Calculated properties

Task: estimate the LDA result for NbSi4C5 (P3m1).
Answer: N(E) within ~0.2 eV of EF 0.339 states/eV per atom